hexagonal palladium silicide [No. 189], Fe2P-type, uniaxial tension along [0001], other stress components relaxed by r2SCAN (remark: past the first instability in r2SCAN) -> distance between the Pd-Si neighbours that the load stretches most (at 42.5% tensile strain) 2.932 Å, distance between the Pd-Si neighbours that the load stretches most (at 45% tensile strain) 2.968 Å, distance between the Pd-Si neighbours that the load stretches most (at 47.5% tensile strain) 3.003 Å, distance between the Pd-Si neighbours that the load stretches most (at 50% tensile strain) 3.040 Å